Calculated properties

At the r2SCAN+rVV10 level, a surface Si atom (bonded to 3 Si, and to In of the adsorbate; level with the adsorbate-free surface's top heavy atom) beside the adsorbed product of the step Si-H* + InMe3 → Si-InMe2* + CH4 on Si(100)-(2×1) with two H atoms per dimer, one at each end (surface coverage 0.85 nm⁻²) (remark: the product may have lower forms) shows a smallest bond length d(Si–Si) of 2.36 angstrom, a largest bonded Si–Si distance of 2.41 angstrom and a substrate–adsorbate bond distance d(Si–In) of 2.59 angstrom.
According to r2SCAN+rVV10, a surface Si atom (bonded to 3 Si and 3 Ti, and to O and Ru of the adsorbate; 0.3 Å below the adsorbate-free surface's top heavy atom) beside reacted RuO4 (split into O3Ru (on Si and Ti) and O (on Si and Ti)) on pristine C54 TiSi2(001) (surface coverage 0.64 nm⁻²) (remark: the thin slab distorts; the surface is metastable, as it has a lower form; other products may be lower) has a smallest bond length d(Si–Si) of 2.35 angstrom, a largest bonded Si–Si distance of 2.51 angstrom, a shortest Si–Ti bond of 2.53 angstrom, a length of the longest silicon–titanium bond of 3.06 angstrom, a substrate–adsorbate bond distance d(Si–O) of 1.73 angstrom and a substrate–adsorbate bond distance d(Si–Ru) of 2.36 angstrom.